Simulation summary

V₂MnCoIr₂Ga₂ (P4̄m2, tetragonal) by r2SCAN -> Ir 5d electron count per atom (filled states) 8.0, occupied Ir 5d band centre relative to EF -3.86 eV, Ga 4s electron count per atom (filled states) 1.2, occupied Ga 4s band centre relative to EF -8.26 eV, Ga 4p electron count per atom (filled states) 2.7, occupied Ga 4p band centre relative to EF -4.37 eV
ordered LaCuGe₀.₅Si₀.₅ (P6̄m2, hexagonal) by r2SCAN -> colour parameter L* 70, a* coordinate in CIELAB color space 4, CIE 1976 b* coordinate 2, C* value in CIELAB color space 5
Ba₂Au (Fm3̄m, cubic), Au-197 Moessbauer spectrometry by r2SCAN -> quadrupole splitting ΔEQ of Au 0.00 mm/s
Ag₈Zn₂Sn (P2/m, monoclinic) by r2SCAN -> worst-axis ρ0λ 17.9 ×10⁻¹⁶ Ω m²
Mg₅Al₂ (Ibam, orthorhombic) by r2SCAN -> ωp 5.41 eV, root mean square (RMS) electron velocity on the Fermi surface 8.19 ×10⁵ m/s, interconnect figure of merit ρλ 14.7 ×10⁻¹⁶ Ω m², lowest Drude plasma frequency 5.12 eV, maximum plasma frequency 5.75 eV, resistivity scaling figure of merit ρλ for the best axis 13.5 ×10⁻¹⁶ Ω m²
Sr₂Au₄Zn₃Ga (P4̄m2, tetragonal) by r2SCAN -> strontium 4d density of states at the Fermi energy per eV per strontium atom 0.54, gold 5d density of states at the Fermi energy per eV per gold atom 0.063, zinc 3d density of states at the Fermi energy per eV per zinc atom 0.006, gallium 4s density of states at the Fermi energy per eV per gallium atom 0.036, gallium 4p density of states at the Fermi energy per eV per gallium atom 0.72
KSr3RhO6 (R-3c) by r2SCAN shifted to the HSE06 gap -> refractive index at 589 nm (E ⊥ c) 1.83, refractive index along the c axis at 589 nm 1.51
Ba₃Ag₂S₄ (C2/m, monoclinic) by r2SCAN+rVV10 -> ratio of bulk to shear moduli (K/G) 2.09, vl 3.96 km s⁻¹, vt 2.14 km s⁻¹, average sound velocity 2.39 km s⁻¹, θD 240 K, minimum lattice thermal conductivity κ_min 0.52 W/(m K)
Mo₂CrGa (Ama2, orthorhombic) by r2SCAN -> principal component of the electric field gradient at the chromium site 1.70 ×10²¹ V/m², Cr-site field-gradient asymmetry parameter 0.80, Cr quadrupolar coupling magnitude 6.17 MHz, highest pure quadrupole resonance frequency of chromium 3.40 MHz, principal component of the electric field gradient at the gallium site -1.49 ×10²¹ V/m², Ga-site field-gradient asymmetry parameter 0.24
Ba₅Sr₂Au₄ (C2/m, monoclinic) by r2SCAN -> ωp 1.99 eV, root mean square (RMS) electron velocity on the Fermi surface 2.91 ×10⁵ m/s, interconnect figure of merit ρλ 39.4 ×10⁻¹⁶ Ω m², lowest Drude plasma frequency 1.84 eV, maximum plasma frequency 2.07 eV, resistivity scaling figure of merit ρλ for the best axis 35.7 ×10⁻¹⁶ Ω m²
Na₃Cd₂IrO₆ (C2/m, monoclinic) by r2SCAN -> bulk elastic modulus 93 GPa
Ti4NbRh3 (P4/mmm) by r2SCAN -> minimum titanium–rhodium bond distance d_min 2.65 Å, minimum titanium–niobium bond distance d_min 2.77 Å
La₄RhIr₂ (C2/m, monoclinic) by r2SCAN -> principal component of the electric field gradient at the rhodium site -11.7 ×10²¹ V/m², Rh-site field-gradient asymmetry parameter 0.35
CaFeTa₂N₄ (Cmcm, orthorhombic) by r2SCAN -> largest local spin moment inside an integration sphere 1.86 μB
TmCo₂Ge₂ (I4/mmm, tetragonal) by r2SCAN -> wavelength of the reflectance dip 550 nm, reflectivity at the dip wavelength 41 %
BaNb₂O₃(PO₄)₂ (R3̄m, rhombohedral) by r2SCAN -> electron DOS effective mass 1.5 m₀, effective density of states for electrons at room temperature 4.4e+19 cm⁻³, energy separation to the next conduction band 0.14 eV, effective mass of holes 2.2 m₀, density of states effective mass of holes 7.2 m₀, valence-band effective DOS at room temperature 4.8e+20 cm⁻³